Calculated properties

r²SCAN+rVV10 gives the reaction AsH3(g) + CH3* → AsH2* + CH4(g) (exchange with a surface group; the molecule's H atom bonds to the surface group's C atom, and the rest of the molecule stays on the surface) at a surface In atom on otherwise adsorbate-free InSb(110) surface (co-adsorbed H on an adjacent Sb, slab supercell with 1.80 nm² surface area per side) (remark: not checked against measurements) an Ea (relative to the adsorbed state) of 0.96 eV, a transition-state energy relative to the separated reactants of 0.38 eV and a reverse activation energy from the adsorbed products of 1.54 eV.
ωB97M-V with measured sublimation enthalpies and rev-vdW-DF2's formation energy of the solid gives the reaction Ni(acac)2(g) + 2 SiH2Cl2(g) → NiSi(s) + 2 Hacac(g) + SiCl2(g) + 2 HCl(g) (Hacac: acetylacetone (enol), acac: acetylacetonate) (remark: this method missed its lab check) a ΔH_rxn(298 K) of 1.26 eV.
LAK on r²SCAN geometries gives the metal atom (of those within 4 Å) whose 1s level changes most at an O vacancy (charge +2) in a-InGaZnO4 model prepared by cooling at 3 K/ps (remark: such values missed their lab check; a learned potential made the glass; some sites include a lasting rearrangement of the glass) a ⁶⁷Zn nuclear quadrupole coupling constant C_Q (mean absolute value, 12 sites with Zn in that position) of 37.3 MHz, a smallest magnitude of C_Q = e²qQ/h for ⁶⁷Zn among 12 sites where the species is Zn of 20.0 MHz, a largest absolute ⁶⁷Zn NQCC (C_Q) of 12 sites with Zn in that position of 55.7 MHz, a 1σ scatter of absolute ⁶⁷Zn C_Q values over 12 sites occupied by Zn of 12.9 MHz and a site-averaged ⁶⁷Zn quadrupolar coupling magnitude abs(C_Q) over 8 sites bonded to 4 O of 29.7 MHz.
HSE06 gives Hf on Ga's site near the interface of amorphous HfO2 on amorphous InGa3Zn2O8 (3.8 Å into the amorphous InGa3Zn2O8 from interface 1, at a site bonded to 5 O) (remark: one site in one model) a net spin magnetic moment in charge state +1 of 0.00 Bohr magnetons, a shortest bond length of the Hf atom, to O, charge state +1 of 2.046 Å and an IAO partial charge on Hf (charge state +1) of 1.62 e.
harmonic transition-state theory on rev-vdW-DF2 gives the Si3H8* → SiH3SiH2* + SiH3* step on Si-terminated tetragonal-phase WSi2(112) at an O pre-coverage of 12.9 nm⁻² (surface cell area 1.24 nm²) (remark: this method missed its lab check on clean surfaces' barriers; the surface itself rearranges; it may split as it lands; the layer rearranges into a higher form than its reference, and a lower one may exist; may include a further rebuilding of the surface; a lower path may have been missed; no saddle, and the path may rise further) a log10(kf/s⁻¹) at 200 °C of -19.2, a log10(kf/s⁻¹) at 300 °C of -13.7 and a log10(kf/s⁻¹) at 400 °C of -9.7.
HSE06 gives the Ag(Ga) defect in zincblende GaP (net magnetization 3 μB (q = +1), 2 μB (q = 0)) (remark: the spin is unsure; such barriers missed their lab check, and real ones can be far lower) a height of the crossing point above the initial-state minimum in the configuration coordinate diagram, hole capture at q = 0 of 0.03 eV and a Marcus barrier height for hole trapping at the defect with charge 0 of 0.03 eV.
r2SCAN gives interstitial indium near the interface between amorphous HfO2 and the underlying amorphous InGaZn4O7 (0.4 Å into the amorphous HfO2 from interface 1, bonded to 4 O at charge +3, bonded to 3 O at charge +1, Fermi level at the VBM of amorphous InGaZn4O7, against tetragonal In) (remark: one site in one model; includes a wider rearrangement of the stack; not converged with the cell's size; its depth differs with its charge; not checked against measurements) a formation energy of the defect with charge q = +3 of -4.51 eV.
r²SCAN+rVV10 gives the ligand transfer F* + SiHCl(CH3)2 → H* + SiFCl(CH3)2, which hands H to a top Mg atom (originally bonded to 5 F) on MgF2(110) (1.58 nm² cell) (remark: not checked against measurements; the ligand ends on another atom) a ΔE_rxn (separated reactants → separated products) of 0.96 eV and a product desorption energy of 0.39 eV.
HISS gives N-decorated O vacancy near the interface of amorphous Al2O3 on amorphous InGaZnO4 (1.2 Å deep in a-Al2O3, measured from interface 1) (remark: one site in one model; includes a wider rearrangement of the stack; a lower state of another sort isn't counted; a lower structure may be missing; the passivant doesn't stay bonded at the defect; an unsure charge correction; not checked against measurements) a binding energy Eb referenced to an isolated N atom, positive for a bound state, for the Fermi level at the valence band maximum of amorphous InGaZnO4 of 6.46 eV.
DD-PBE0 on HSE06 geometries gives the Sc(Si)-B(C) associate in 4H-SiC (4H polytype, charge -1, spin 1/2, on the hexagonal site of C and the quasi-cubic site of Si, about Cs symmetry, nucleus: Si with 3 C at 1.88 to 1.89 Å and 1 B at 1.90 Å, 1.9 Å from the atom with the most spin, mean of 2 alike) a spin density integrated over the atom's Voronoi cell of 0.011 electrons.
optB86b-vdW gives a bilayer of GaSe-type GaInS2 (S-In-Ga-S from the bottom) on PtSe2 in AbC AccA stacking (sites lettered from the bottom, anions in capitals, strained to a common lattice) (remark: not checked against measurements) an electrostatic potential step Δφ across the slab (vacuum above minus below) of 416.9 mV, an interlayer shear mode of rigid layers of 15.9 cm⁻¹ and an interlayer breathing frequency ωLB in the rigid-layer model of 25.9 cm⁻¹.
LAK with a full core hole on r²SCAN geometries gives an O atom (of a hydroxyl; neighbours Zn at 2.11 Å (which has 4 O), In at 2.17 Å (5 O), In at 2.34 Å (6 O); H at 0.980 Å; 0.98 Å from the defect) at interstitial H (charge +1; as a hydroxyl; nearest metals Zn at 2.4 Å, In at 2.5 Å, Zn at 2.7 Å, In at 2.8 Å and Ga at 2.8 Å) in amorphous 3:1:2 indium-gallium-zinc oxide (broadening of 1 eV, energy axis shifted so the ZnO peak matches experiment) (remark: not checked against measurements; a learned potential made the glass) a maximum cross-section σ_max of the 1st of 2 O K-edge absorption peaks of 1.61 Mb and a σ_abs at O K-edge peak 2 of 2 of 1.31 Mb.